Simulation summary

At the r2SCAN meta-GGA level, an O atom (bonded to 1 In and 3 Zn; 3.93 Å from the defect) at an O vacancy (charge +2; the missing O was bonded to 4 In; nearest metals In at 2.0 Å, In at 2.5 Å, In at 2.9 Å, In at 3.0 Å and Zn at 3.2 Å) in amorphous In-Zn mixed oxide with a molar In-to-Zn ratio of 5:1 (remark: not checked against measurements; a learned potential made the glass; includes a lasting rearrangement of the glass; without the cell's charged background, about 0.2 eV higher per unit of positive charge; with the core hole its sign may differ) shows an initial-state contribution to the O 1s binding energy shift from the average over O atoms in the defect-free film of -0.21 eV and an initial-state oxygen 1s core-electron binding energy minus that of the same atom without the defect of -0.30 eV.